## ordered AlP0.8As0.2 (space group Imm2, #44)
optB88-vdW results
remark: doubtful
m_e*: 0.33 m_0